{"formula": "MgH2MoO5", "sg": "P-1", "case": "neutral O vacancy defect (Vac_O) (site 2 of 5), relative to the pure elements, supercell of 36 atoms", "xc": "RPBE", "remark": "doubtful: it includes the strain energy of another functional's geometry", "formation enthalpy [eV]": 5.00}
{"formula": "Al4N3P", "sg": "P-43m", "case": "neutral N antisite on the P site (N_P), relative to the pure elements, supercell of 64 atoms", "xc": "DFT (PBEsol)", "formation enthalpy [eV]": -3.33}
{"formula": "Sc4GaN5", "sg": "R-3m", "case": "neutral Ga vacancy, 40-atom cell, from the pure elements", "xc": "PET-OMat-S (machine-learned potential)", "formation enthalpy [eV]": 5.43}
{"formula": "Mo4SSe5Te2", "sg": "Pm", "case": "neutral S-on-Te antisite (site 1 of 2), 24-atom cell, from the pure elements", "xc": "DFT-LDA", "formation enthalpy [eV]": -1.61}
{"formula": "Si2SnGe", "sg": "P-4m2", "case": "neutral interstitial Li atom (Li_i), relative to the pure elements, supercell of 32 atoms", "xc": "DFT (PBE)", "formation enthalpy [eV]": 0.09}
{"formula": "HfCo2", "sg": "Fd-3m", "case": "neutral Hf vacancy, 24-atom cell, Hf-rich", "xc": "DFT (PBEsol)", "formation enthalpy [eV]": 2.37}
{"formula": "Ca2ZnN2", "sg": "I4/mmm", "case": "neutral interstitial H atom (H_i), relative to the pure elements, supercell of 25 atoms", "xc": "TPSS", "remark": "doubtful: it includes the strain energy of another functional's geometry", "formation enthalpy [eV]": 0.34}
{"formula": "silver tetrafluoroaurate (AgAuF4)", "sg": "I4/mcm", "case": "neutral Ag vacancy defect (Vac_Ag), relative to the pure elements, supercell of 24 atoms", "xc": "vdW-DF-cx", "remark": "doubtful: it includes the strain energy of another functional's geometry", "formation enthalpy [eV]": 1.90}
{"formula": "lead metastannate (PbSnO3)", "sg": "Cmcm", "case": "neutral O vacancy defect (Vac_O) (site 2 of 2), relative to the pure elements, supercell of 30 atoms", "xc": "r2SCAN+rVV10", "remark": "doubtful: it includes the strain energy of another functional's geometry", "formation enthalpy [eV]": 4.50}
{"formula": "Pd2TeSe3", "sg": "P2_1", "case": "neutral Pd vacancy defect (Vac_Pd) (next to 4 Se), relative to the pure elements, supercell of 24 atoms", "xc": "DFT (PBEsol)", "remark": "doubtful: it includes the strain energy of another functional's geometry", "formation enthalpy [eV]": 1.86}
{"formula": "Pb4SnSe5", "sg": "C2/m", "case": "neutral Pb vacancy (site 2 of 2), 30-atom cell, from the pure elements", "xc": "DFT-LDA", "remark": "doubtful: it includes the strain energy of another functional's geometry", "formation enthalpy [eV]": 1.96}
{"formula": "In4Ga2Se5S", "case": "neutral Se vacancy defect (Vac_Se) (site 4 of 5) in a sheet, relative to the pure elements, supercell of 36 atoms", "xc": "DFT (PBEsol)", "formation enthalpy [eV]": 1.98}
{"formula": "TiSTe", "case": "neutral Te vacancy defect (Vac_Te) in a sheet, in-plane strain εxx = εyy = +3%, 36 atoms per cell, elemental reference states", "xc": "r2SCAN+D3(BJ)-ATM", "remark": "doubtful: it includes the strain energy of another functional's geometry", "formation enthalpy [eV]": 1.53}
{"formula": "Pt2Si", "sg": "I4/mmm", "case": "neutral Pt vacancy, 24-atom cell, Si-rich", "xc": "DFT (PBE)", "remark": "doubtful: it includes the strain energy of another functional's geometry", "formation enthalpy [eV]": 0.54}
{"formula": "YScN2", "sg": "Pmmn", "case": "neutral N vacancy (next to 4 Sc and 2 Y), 32-atom cell, from the pure elements", "xc": "DFT (PBE)", "remark": "doubtful: it includes the strain energy of another functional's geometry", "formation enthalpy [eV]": 3.36}
{"formula": "aluminium chloride (AlCl3)", "sg": "C2/m", "case": "neutral interstitial O atom (O_i), 32-atom supercell at -1.5% equibiaxial strain parallel to (001), Al-rich growth conditions", "xc": "MACE-MPA-0+D3(BJ) (machine-learned potential)", "formation enthalpy [eV]": -0.06}